DFT results

PBE predicts that TaNbO₅ (Pmm2, orthorhombic) (-3% uniaxial strain along [001]) has a mh* (harmonic average over directions) of 1.956 m_0, a strain energy of 13.29 meV/atom and a σ (uniaxial, tension positive) of -11.31 GPa.
PBE gives Zr₂PdPtGeSi (Pmm2, orthorhombic) a mh* (harmonic average over directions) of 0.488 m_0.
PBE gives GeZrTa₂O₈ (P4̄m2, tetragonal) a mh* (harmonic average over directions) of 1.470 m_0.
r2SCAN predicts that chalcopyrite AgInS₂ (I4̄2d, tetragonal) (-3% biaxial strain in the (110) plane, other dimensions held) has a mh* (harmonic average over directions) of 0.362 m_0, a strain energy of 19.17 meV/atom and an average in-plane stress (σxx + σyy)/2 (tensile > 0) of -4.407 GPa.